Simulation summary

amorphous Al2O3 on amorphous InGaZn4O7, Zn atom (bonded to 1 N at 1.93 Å and 3 O at 1.95 to 2.17 Å; bonded to the added N; 2.9 Å into the amorphous InGaZn4O7 from the interface) at an O vacancy with added N (charge 0; spin moment 1 μB; 2.2 Å into the amorphous InGaZn4O7 from the interface) in a stack | HSE06 ΔSCF (remark: atoms' shifts narrowly missed their lab check; one small model of the interface; the mean of any spin-split line) | Zn 2p binding energy shift relative to the average inside the defect-free amorphous InGaZn4O7 0.16 eV
H-covered 3C-SiC(001) 2×1 surface, reaction Cl(g) + H* → HCl(g) (abstraction by a radical) at a surface Si atom, periodic surface cell, 1.52 nm² | HSE06-D3(BJ)//r2SCAN+rVV10 (remark: not checked against measurements; an electron probably moves on adsorption; the surface has already gained unpaired spins) | reactant adsorption energy (negative if bound) -1.29 eV
amorphous oxide with a metal composition of In:Ga:Zn = 2:1:3, O atom (bonded to 1 In, 2 Ga and 1 Zn; 3.34 Å from the defect) at two interstitial H from a split H2 (charge 0; as one H on metal and a hydroxyl; the metals nearest to either H are Zn at 1.7 Å, Zn at 1.8 Å, Zn at 2.2 Å, In at 2.6 Å and In at 2.8 Å) | r²SCAN (remark: not checked against measurements; a learned potential made the glass; with the core hole its sign may differ) | initial-state O 1s core-level binding energy shift relative to the O average in the defect-free film 0.49 eV | initial-state ΔBE(O 1s) vs. the same atom without the defect 0.05 eV
gas-phase ion-pair formation e⁻ + YCl2(OSiMe3) → YCl2⁺ + OSiMe3⁻ + e⁻ | r2SCAN-D4//ωB97X-D3(BJ) (remark: not checked against measurements) | thermochemical threshold at 0 K 9.39 eV
InGaZnO4 [P2/m], Mg on Zn's site next to a vacancy of In, with its cations ordered, on the In site with 6 O neighbours at a mean 2.19 Å, net spin 2 μB at charge -1 and 1 μB at charge -2 | HSE06 (remark: the same atoms are lower as another defect; such values missed their lab check) | energy of the effective phonon mode at charge -1, 1D configuration coordinate for the -1/-2 transition 27 meV | relaxation energy in charge state -2, from the equilibrium geometry of charge state -1 1.20 eV | Huang–Rhys factor S for relaxation in charge state -2 from the geometry of charge state -1 32 | energy of the effective phonon mode at charge -2, 1D configuration coordinate for the -1/-2 transition 33 meV
hydroxylated (101) face of α-cristobalite SiO2 with 4.9 OH nm⁻² present as single silanols, band of the symmetric Hf-N stretch of N bonded to two C and Hf (mixed with the rock of CH3 bonded to N; symmetric N-C stretch of CH3 bonded to N; one mode per cell) at the reacting site after the step Zn-O-H* + Hf(NMe2)4 → Zn-O-Hf(NMe2)3* + HNMe2 (earlier: ZnMe2 binds at O-H and loses Me as CH4, then H2O replaces the grafted group's Me with OH, releasing CH4), supercell cross-section 1.6 nm² | r2SCAN+rVV10 (remark: such values missed their lab check in r2SCAN+rVV10; the product may have lower forms) | harm. freq. 536 cm^-1 | harmonic frequency with H replaced by D 474 cm^-1
MgO [Fm-3m], Sb on Mg's site, charge -1, no free-carrier scattering, 1e20 defects/cm³ | PBEsol (partly with r2SCAN force constants) + T-matrix and Boltzmann transport (remark: the same calculation in r2SCAN missed its lab check on dopants that give free carriers; the defect's scattering is probably a little low) | mean phonon scattering rate at 2 THz due solely to defect-induced IFC changes 190 ns⁻¹ | mean phonon scattering rate at 3 THz due solely to defect-induced IFC changes 560 ns⁻¹ | mean phonon scattering rate at 4 THz due solely to defect-induced IFC changes 520 ns⁻¹ | mean phonon scattering rate at 6 THz due solely to defect-induced IFC changes 310 ns⁻¹ | mean phonon scattering rate at 8 THz due solely to defect-induced IFC changes 230 ns⁻¹ | mean phonon scattering rate at 12 THz due solely to defect-induced IFC changes 280 ns⁻¹
(Li, Ta) co-doped layered hexagonal AlN with 16.7% Li and 16.7% Ta on the cation sites, layers held flat, 0 GPa, Al32Li8Ta8N48 quasirandom supercell, single configuration | r²SCAN (remark: not checked against measurements) | relative energy (wurtzite phase = 0) 45.0 meV per formula unit
reaction Rh(C2H4)2(acac)* → Rh(C2H4)2* + acac* on Rh(111) precovered with 1.3 acac per nm², 1.57 nm² cell, acac: acetylacetonate | optB88-vdW//rev-vdW-DF2 (remark: the same calculation in rev-vdW-DF2 missed its lab check on clean surfaces' barriers; any barrier to entering the layer is left out) | E_a,app (from the gas-phase reactant) -1.86 eV
clean (001) face of HfO2 in the monoclinic phase, O atom (bonded to C and Si; one of 2 alike) of intact adsorbed Si(OEt)4, adsorbate coverage of 0.95 per nm² | r2SCAN+rVV10 (remark: the surface is metastable, as it has a lower form; partly dissociated, with a bond stretched by over 18%; at best metastable, as a reacted form is lower) | O–C bond length 1.43 Å | O–Si bond length 1.63 Å | height above the topmost non-hydrogen atom of the adsorbate-free surface 2.4 Å
rhombohedral AlLaO3 [No. 167], strontium-fluorine pair (SrLa–FO), most favourable atomic arrangement for each defect charge | HSE06 (remark: rough, as the host's stress is far from linear; the supercell may bias an open shell's anisotropy; depends on the cell's size; not checked against measurements) | biaxial strain coefficient of the formation energy ((001) plane, tensile strain positive) in charge state +1, Fermi energy at the valence-band maximum 169 meV/% | strain sensitivity of the defect formation energy under [100] uniaxial tensile stress, signed minimum over orientations (q = +1, Fermi level at VBM) -28 meV/% | max ∂E_form/∂ε for [100] uniaxial stress, tension positive, maximum taken over orientations, charge state q = +1, ε_F = VBM 97 meV/%
sinoite (Si2N2O), phosphorus-phosphorus pair (PSi–PSi), charge -1, spin 1/2, about C1 symmetry, nucleus: O with 1 P at 1.62 Å and 1 Si at 1.64 Å, 1.62 Å from the atom with the most spin | PBEsol on HSE06 geometries (remark: this charge is never the stable one) | ¹⁷O isotropic hyperfine coupling constant -9.03 MHz | anisotropic ¹⁷O hyperfine coupling constant b (A∥ = a + 2b) -13.7 MHz | e²qQ/h for ¹⁷O -5.15 MHz | spin-up minus spin-down electron count in the atom's Voronoi cell 0.091 electrons
SiO2-capped Si0.75Ge0.25(001) pseudomorphically strained to silicon, O atom (bonded to 2 Si at 1.61 to 1.67 Å with an angle of 131°; 3.1 Å from the defect's centre; 1.5 Å into the amorphous SiO2 from the interface) at a Si dangling bond (backed by two Si and one Ge, a centre of the Pb family) (charge -1; 0.7 Å into the Si0.75Ge0.25 from the interface) in a stack | HSE06 ΔSCF (remark: atoms' shifts narrowly missed their lab check; one small model of the interface; the alloy is an ordered stand-in) | defect-induced shift in the O 1s binding energy of the same atom -0.69 eV
amorphous oxide with a metal composition of In:Ga:Zn = 1:2:1, O atom (bonded to 2 In and 2 Zn; 3.68 Å from the defect) at interstitial H (charge -1; as a hydroxyl; nearest metals Ga at 2.3 Å, Ga at 2.4 Å, In at 2.5 Å, Ga at 2.6 Å and In at 2.9 Å) | LAK on r2SCAN geometries (remark: such values missed their lab check; a learned potential made the glass; metals trap two of the electrons, and in HSE06 such forms are almost never as stable as charge +1; includes a lasting rearrangement of the glass) | ¹⁷O quadrupole coupling constant (C_Q) 1.41 MHz
4H-SiC [No. 186], magnesium-carbon pair (MgSi–CSi), 4H polytype, charge -1, spin 1/2, on the quasi-cubic site of Si and the quasi-cubic site of Si, about C1 symmetry, nucleus: C with 1 C at 1.67 Å and 3 Si at 1.92 to 1.94 Å, 2.5 Å from the atom with the most spin | PBEsol on HSE06 geometries | ¹³C isotropic hyperfine parameter a_iso 30.7 MHz | dipolar ¹³C hyperfine coupling constant T (A∥ = a_iso + 2T) 8.05 MHz | spin-up minus spin-down electron count in the atom's Voronoi cell 0.072 electrons
BAs [No. 216], under hydrostatic tension | PBEsol (remark: not checked against measurements) | theoretical isotropic tensile strength σ_th (first peak in true stress) 23.9 GPa | mean linear engineering strain corresponding to the ideal strength 16 %